DFT results

PET-OMAD-S (machine-learned potential) run on GaLaPt2(10-10) surface (P63/mmc), 15.2 Å thick film finished: surface energy σ = 1.42 J/m²